Calculated properties

harmonic transition-state theory on rev-vdW-DF2 run on Al(CH3)2F(ads) → Al(CH3)F(ads) + CH3(ads) on Ru(0001) (remark: this method missed its lab check on barriers; no saddle, as the path falls straight to the products; a reactant or product has no intact minimum) finished: log₁₀(k_−1/s⁻¹), reverse step, per site with θ = 1 for each reacting adsorbate, T = 300 °C = 10.3
ωB97X-D3(BJ) run on gaseous AsO2F⁺, doublet, cation of: fluorodioxoarsenic finished: shortest centre–ligand As–O bond distance = 1.570 Å, longest centre–ligand distance r_max(As–O) = 1.718 Å, As–F distance = 1.649 Å, smallest ∠(F–As–O) = 102 °, widest angle at arsenic between As–F and As–O bonds = 128 °, O–As–O angle = 130 °
r2SCAN + a Boltzmann size-effect model run on dihafnium silicide (I4/mcm, no. 140), (001) top surface, current in that plane and perpendicular to [100], single crystal with fully diffuse surfaces (remark: not checked against measurements; its bulk resistivity comes from a calculation that missed its lab check) finished: square-wire resistivity at 295 K and 5 nm linewidth = 101 micro-ohm cm, square-wire resistivity at 295 K and 10 nm linewidth = 67.5 micro-ohm cm, square-wire resistivity at 295 K and 20 nm linewidth = 50.1 micro-ohm cm
r2SCAN-D4//ωB97X-D3(BJ) run on electron-impact dissociative attachment of MoOBr2 gas forming MoBr2 and O⁻ (remark: not checked against measurements) finished: thermochemical onset at 0 K = 5.26 eV
r2SCAN run on amorphous In-Ga-Zn-O (In:Ga:Zn = 1:3:6), Zn atom (bonded to 4 O; 2.68 Å from the defect) at interstitial H (charge -1; as a hydroxyl; nearest metals Zn at 2.4 Å, Zn at 2.7 Å, In at 2.7 Å, In at 2.7 Å and In at 2.8 Å) (remark: not checked against measurements; a learned potential made the glass; metals trap two of the electrons, and in HSE06 such forms are almost never as stable as charge +1; includes a lasting rearrangement of the glass; without the cell's charged background, about 0.2 eV higher per unit of positive charge; with the core hole its sign may differ) finished: Zn 1s BE shift (initial state only) vs. mean Zn BE of the defect-free film = 0.09 eV, initial-state zinc 1s core-electron binding energy minus that of the same atom without the defect = 0.34 eV
PBEsol ΔSCF on r2SCAN+rVV10 geometries run on bare α-Al2O3(0001), Si atom (bonded to 4 F, and to O of the surface) of intact adsorbed SiF4, coverage 0.73 per nm² (remark: its lab check passed, but had no case like this; partly dissociated, with a bond stretched by over 18%; a bond of the surface opens) finished: E_B(Si 2p3/2) (adsorbate-free surface E_vac = 0, calibrated to one experimental line) = 109.63 eV
harmonic transition-state theory on r2SCAN+rVV10//rev-vdW-DF2 run on reaction Ti(N(CH3)2)2(NH)Cl* → Ti(N(CH3)2)2(HCl)N* on N/Ti-terminated TiN(100) (remark: the same calculation in rev-vdW-DF2 missed its lab check on barriers; probably too high; no saddle, and the path may rise further) finished: log10 k_fwd (s⁻¹) at 200 °C = -42.6, log10 k_fwd (s⁻¹) at 300 °C = -32.4, log10 k_fwd (s⁻¹) at 400 °C = -25.1
rev-vdW-DF2 on r2SCAN+rVV10 geometries run on amorphous hydrogenated silicon carbonitride (a-SiCN:H) containing 39 at.% hydrogen (Si36N22C28H54 model), reaction Si-N + H2 → Si-H + H-N of one molecule with one Si-N bond, at one 1.77 Å bond picked for a low product, with the attacked Si bonded to 1 H, 1 N and 2 C, and the leaving N to 1 H and 2 Si at angles of 114° and 121° to the bond (remark: barely checked against measurements; the glass is a bond-switching model; probably about 0.2 eV too low, to judge by coupled cluster on molecules) finished: ΔE‡ (relative to the separated gas molecule and glass) = 2.09 eV, barrier height from the molecule's lowest-energy configuration adjacent to the bond = 2.21 eV
PBEsol ΔSCF on r2SCAN+rVV10 geometries run on Si-terminated bare CoSi2(111) surface (outermost trilayer Si-Co-Si), C atom (bonded to 3 H and C; one of 2 alike) of intact adsorbed AlMe2(OiPr), coverage 0.91 per nm² (remark: its lab check passed, but had no case like this; at best metastable, as a reacted form is lower) finished: binding energy E_b of the carbon 1s level with respect to the Fermi energy after calibration to one experimental line = 284.66 eV
LAK on r2SCAN geometries run on glassy In2O3, O atom (bonded to 4 In at 2.10 to 2.23 Å), defect-free, quenched sample 3 (remark: such values missed their lab check; a learned potential made the glass) finished: ¹⁷O C_Q = 2.41 MHz
harmonic transition-state theory on rev-vdW-DF2 run on the reaction Al(C2H5)2* + IrF6* → Al(C2H5)2F* + IrF5* on Al/Ir-terminated IrAl(110) (remark: this method missed its lab check on barriers) finished: log₁₀(k_−1/s⁻¹), reverse step, per site with θ = 1 for each reacting adsorbate, T = 300 °C = -13.4
transition-state theory on HSE06-D3(BJ)//r2SCAN+rVV10 with a ωB97M-V cluster correction run on Si(111) with every top Si atom bearing a single F, etch step ClF(g) → Cl (on the site's own Si) + F (on the site's own Si), with the surface's Si-Si (the named bond) and Si-F parted (the first reaction of ClF near the Si-Si back bond of (*Si)3SiF), 1.15 nm² cell (remark: r2SCAN+rVV10 missed its lab check on barriers; another bond may react more easily) finished: lg(r/s⁻¹) per free surface site at 25 °C, starting from the gas at a pressure of 1 Torr = -12.4, lg(r/s⁻¹) per free surface site at 250 °C, starting from the gas at a pressure of 1 Torr = -5.7, lg(r/s⁻¹) per free surface site at 600 °C, starting from the gas at a pressure of 1 Torr = -2.0
PBEsol run on D022 tantalum trialuminide, r2SCAN structure finished: G/A (ballistic) across (001) = 0.147 ×10¹⁵ S/m², G/A (ballistic) across (100) = 0.127 ×10¹⁵ S/m², G/A (ballistic) across (110) = 0.123 ×10¹⁵ S/m², G/A (ballistic) across (101) = 0.136 ×10¹⁵ S/m², G/A (ballistic) across (111) = 0.130 ×10¹⁵ S/m²
transition-state theory on rev-vdW-DF2//r2SCAN+rVV10 run on bare Mo(110), reaction MoCl5 → MoCl4* + Cl* at a full inhibitor layer of pinacolborane (bound by HBpin → BC6H12O2* + ½ H2; 2.6 per nm²), 1.54 nm² cell, gas at 10 Pa (remark: not checked against measurements; an unconfirmed saddle; each molecule is taken to wait as the bound ion; the adsorbed precursor is ionized, so this holds only at about one per cell; with estimated vibrations) finished: Arrhenius activation energy for reaction from the adsorbed state (400 °C) = 1.74 eV, log10 of the first-order rate constant for reaction of the adsorbed species, in s⁻¹, at 400 °C = -1.0, base-10 logarithm of the per-site forward rate in s⁻¹ at 400 °C, assuming no reverse reaction = -1.5
r2SCAN on r2SCAN+rVV10 geometries run on amorphous SiO2 with 4.1 Si-CH3 per nm², O atom (in O4Ru; bonded to Ru, and to C of the surface) of reacted RuO4 (turned into CH3O4Ru (with CH3 from the slab, on Si)), coverage 0.69 per nm² (remark: one small patch, and a learned potential made the glass; other products may be lower) finished: Bader charge on O in the ground state = -0.89 e
ωB97M-V//ωB97X-D3(BJ) run on electron-impact ion-pair formation from gas-phase GeBrI3 giving GeI3⁺ and Br⁻ (remark: not checked against measurements) finished: thermochemical onset at 0 K = 7.27 eV
HSE06 run on self-trapped holes (a peroxide at charge +2) in amorphous InGaZnO4 (cooled at 3 K/ps), mean over sites at the top of the valence band, Fermi level at the conduction band minimum, against the perfect film (remark: a learned potential made the glass; not checked against measurements, and a related check on crystals missed) finished: ΔE_f (charge +2) = 3.28 eV
PBEsol run on Cu3Au-type TaIr3 (remark: not checked against measurements) finished: G/A (ballistic) across (001) = 0.597 ×10¹⁵ S/m², G/A (ballistic) across (110) = 0.566 ×10¹⁵ S/m², G/A (ballistic) across (111) = 0.578 ×10¹⁵ S/m², orientation-averaged ballistic conductance per unit area = 0.580 ×10¹⁵ S/m²
transition-state theory on HSE06-D3(BJ)//r2SCAN+rVV10 run on amorphous HfO2 with 6.7 OH per nm², reaction MoO2Cl2 → MoO2Cl* + Cl* at a full inhibitor layer of trimethoxy(propyl)silane (bound by Si(nPr)(OMe)3 + H* → SiC5H13O2* + CH4O; 2.5 per nm²), less one molecule per cell,, 1.19 nm² cell, gas at 10 Pa (remark: not checked against measurements; from a constrained structure, not a true saddle; one patch of a glass that a learned potential made; the product can fall back, so it assumes a further step that takes 1 s; with estimated vibrations) finished: lg(r_net / s⁻¹) per site, competing pathways excluded, T = 250 °C = -1.5, lg(r_net / s⁻¹) per site, competing pathways excluded, T = 400 °C = -2.1, lg(r_net / s⁻¹) per site, competing pathways excluded, T = 550 °C = -4.1
PBEsol on r2SCAN geometries run on indium(III) nitride (P6_3mc, no. 186), Al_In at the (0001) I1 stacking fault, charge 0 (remark: not checked against measurements) finished: segregation energy at the site closest to the fault plane (negative = bound) = 0.014 eV, minimum segregation energy among sites near the fault, negative if attractive = 0.001 eV
r2SCAN+rVV10 run on Al,Ge-codoped t-Hf0.5Zr0.5O2 (P42/nmc) with 12.5% Al and 6.25% Ge on the cation sublattice and 3.12% of O sites vacant for charge compensation, stress-free, one quasi-random Hf13Zr13Al4Ge2O62 cell (remark: not checked against measurements; the tetragonal cell is distorted, and is tetragonal only on average) finished: shortest axis of the pseudocubic unit cell = 5.018 Å, median of the three pseudocubic lattice parameters = 5.021 Å, longest pseudocubic axis = 5.179 Å
r2SCAN run on additional F atom in a-Ti42Si8N50, mean over cells (remark: not checked against measurements; a most stable site has a host atom moved to another place, and a lower one may have been missed; a learned potential made the glass) finished: zero-point correction to the solution energy at the most stable site (from F2 gas) = 0.02 eV, zero-point correction to the activation energy of diffusion = 0.00 eV
r2SCAN run on polar Pca2₁ ZrO2 with cation-site fractions of 6.25% Y and 6.25% Ta, (001) film at -2% biaxial strain, one quasi-random Zr28Y2Ta2O64 cell, uniform polarization reversal through the tetragonal structure (remark: the same calculation in r2SCAN+rVV10 missed its lab check; real films switch at far lower fields) finished: ideal coercive field from the steepest point of the switching energy profile, forward = 11.1 MV/cm, intrinsic E_c from the steepest slope of the path (backward) = 9.6 MV/cm
r2SCAN on HSE06 geometries run on wurtzite ZnO (P63mc), N on O's site next to interstitial Zn, charge +2, spin 1/2, about C1 symmetry, nucleus: Zn with 3 O at 1.85 to 2.20 Å, 1 N at 1.97 Å and 2 Zn at 2.48 to 2.67 Å, 1.97 Å from the atom with the most spin finished: spin-up minus spin-down electron count in the atom's Voronoi cell = 0.010 electrons